DFT results

Formula; Case; Functional; Remark; ETS − EIS, with the adsorbed reactant as initial state [eV]
reaction Rh(MeCp)(chd)* → Rh(cyclo[C(CH2)CHCHCHCH])(chd)* + H* on Rh(100); chd: 1,3-cyclohexadiene; r2SCAN+rVV10//rev-vdW-DF2; "the same calculation in rev-vdW-DF2 missed its lab check; an adsorbed state has a lower form, perhaps behind a barrier"; 0.31
reaction AlH3(N(CH3)3)* → AlH2(N(CH3)3)* + H* on Ir(111) precovered with 3.1 acac per nm²; 1.61 nm² cell, acac: acetylacetonate; r2SCAN+rVV10//rev-vdW-DF2; "the same calculation in rev-vdW-DF2 missed its lab check on clean surfaces' barriers; a bond is so stretched that an adsorbate may be little more than its pieces; the layer rearranges into a higher form than its reference, and a lower one may exist; an adsorbed state may be short-lived; it may split as it lands; the layer has a lower arrangement that the search missed; the search may have missed a lower arrangement of the layer"; 0.31